Formula; Space group; Case; Functional; Remark; Calculated band gap [eV]
Ir4Pt5; I4/mmm; (100)-oriented surface, t_film = 4.1 Å; hybrid DFT (HSE06); -; 0.00
LaRh2B2N; I4/mmm; -; r2SCAN-L; -; 0.00
Pt3Au; Pmmm; -; WC; -; 0.00
Ta5Nb3Co; Imm2; -; hybrid DFT (HSE06); -; 0.00
NbMoN; P4/nmm; (100)-oriented surface, t_film = 6.1 Å; hybrid DFT (HSE06); -; 0.00
ordered MgAs1.75P0.25; P1; -; GLLB-SC; -; 2.09
TaNi5; Cmmm; (100)-oriented surface, t_film = 5.4 Å; vdW-DF3-opt1; -; 0.00
Cu2HPS4; P1; -; DD-r2SCANH; -; 2.36
Ti2CuAl; P21/m; (001) surface, 22.5 Å film; DFT (r2SCAN); -; 0.00
CdZnSeTe; Cc; (010) surface, 17.2 Å film; HISS; -; 2.44
Sc3In2Se6; C2/m; (010)-oriented surface, t_film = 5.8 Å; hybrid DFT (HSE06); -; 0.00
CaMgGe; Pnma; (100)-oriented surface, t_film = 14.8 Å; GW (G0W0@r2SCAN); doubtful: the k-points may have missed a band edge, or a crossing of bands; 0.60
NiAgF2; R-3m; -; DFT-PBEsol; -; 0.00
NaAcPo2; R-3m; (11-20) surface, 9.6 Å film; DFT (r2SCAN); -; 1.83
ordered InSe0.5S0.5; P63mc; -; r2SCAN+D3(BJ); -; 1.04
CaSc4Zn5; P4/mmm; (101) surface, 13.2 Å film; DFT (LDA); -; 0.00
La2GdAl3F18; Immm; -; hybrid DFT (HSE06); -; 9.31
Pt5Pd; P4/mmm; (110)-oriented surface, t_film = 3.9 Å; hybrid DFT (HSE06); -; 0.00
Sc4RhPd2Ga; R-3m; (10-10)-oriented surface, t_film = 4.0 Å; HISS; -; 0.00
BaCaCdAs2; Cmc21; (100)-oriented surface, t_film = 8.8 Å; HISS; -; 1.37
La3YZn3Ga; R3m; -; DFT-PBEsol; -; 0.00
LaPdGe2; Cmcm; -; HISS; -; 0.00
AgBi2O3F; P21/m; -; optPBE-vdW; -; 1.83
LuTaO4; C2/m; (001)-oriented surface, t_film = 13.4 Å; MS1; -; 3.78
Pd3Al; I4/mcm; (101)-oriented surface, t_film = 6.7 Å; DFT-PBEsol; -; 0.00
Mg2YAu; Cmcm; (100)-oriented surface, t_film = 10.9 Å; r2SCAN+SOC; -; 0.00
RuIr3Co2; P-1; -; vdW-DF-cx; not the ground state; 0.00
Ba2CdZnO2S2; P3m1; (11-20) surface, 4.1 Å film; PBEsol+D3(BJ); -; 2.90
KCrS2; P-3m1; -; hybrid DFT (HSE06); -; 2.23
MnNi3TeSe3; R3m; -; hybrid DFT (HSE06); -; 0.00
Y2Sb; P4/nmm; (101)-oriented surface, t_film = 11.7 Å; hybrid DFT (HSE06); -; 0.00
ordered Mg0.5Cd0.5S; Pmc21; (010)-oriented surface, t_film = 7.0 Å; hybrid DFT (HSE06); -; 3.46